DFT results

Crystal & System & Method & Remark & Shortest pseudocubic lattice parameter [angstrom] & Second-longest pseudocubic lattice parameter [angstrom] & Longest pseudocubic lattice parameter [angstrom] \\
\hline
tetragonal (P42/nmc) ZrO2 with Gd on 12.5% of the cation sites and Nb on 12.5% of the cation sites & stress-free, one quasi-random Zr24Gd4Nb4O64 cell & DFT-PBEsol & not checked against measurements & 5.109 & 5.125 & 5.188 \\